Computed values

Q: What does r2SCAN give for Sc3RuPt2Ga3 (P-62m)?
A: The absorption of a small sphere in water (400 to 700 nm) is 12 μm²/μm³ and the absorption of a small sphere in water (700 to 1350 nm) is 7.0 μm²/μm³.